{"compound": "TiSnTaS6", "space_group": "R3", "method": "DFT-LDA", "remark": "doubtful: it includes the strain energy of another functional's geometry", "E_f [eV atom⁻¹]": -0.99}
{"compound": "HfVO4", "space_group": "C2/m", "method": "optB88-vdW", "remark": "doubtful: it includes the strain energy of another functional's geometry", "E_f [eV atom⁻¹]": -3.21}
{"compound": "W-Sn compound W3Sn", "space_group": "#223", "method": "DFT (PBEsol)", "E_f [eV atom⁻¹]": 0.33}
{"compound": "strontium platinum phosphide Sr4Pt3P", "space_group": "#25", "method": "DFT (PBEsol)", "E_f [eV atom⁻¹]": -0.84}